orthorhombic Li7Ti16N24 [Cmmm, No. 65] by r2SCAN meta-GGA => volume 9.5 Å³ per atom
SnRuTe [P21/c] by r²SCAN+rVV10 => volume 21.6 Å³ per atom
triclinic Ca15Ge8SiO32 [P1, No. 1] by r2SCAN meta-GGA => volume 14.4 Å³ per atom
tetragonal Ti2Mo2MnAlSi2 [I4/m, No. 87] by r2SCAN meta-GGA => volume 14.5 Å³ per atom
La3SiPI2 [P21/m] by r²SCAN+rVV10 => volume 34.5 Å³ per atom
tetragonal PbNi2O3 [P4/nmm, No. 129] by r²SCAN+U => volume 13.1 Å³ per atom
Ca3Al2Te2O12 [P1] by r2SCAN meta-GGA => volume 11.2 Å³ per atom
triclinic NiCo3Sn6Te6 [P1, No. 1] by r2SCAN meta-GGA => volume 24.1 Å³ per atom
cubic YIn3O6 [Ia-3, No. 206] by HSE06 hybrid DFT => volume 13.5 Å³ per atom
Ti2SiB2 [Cmmm] by r2SCAN meta-GGA => volume 11.4 Å³ per atom
Hf3Pd5In [P4/nmm] by r2SCAN meta-GGA => volume 17.6 Å³ per atom
trigonal BaScPt3 [P-3m1, No. 164] by r²SCAN+rVV10 => volume 21.1 Å³ per atom